Computed values

1. Fe6Ga2B (P-62m), (11-21) face: r²SCAN γ_surf 2.0 J m-2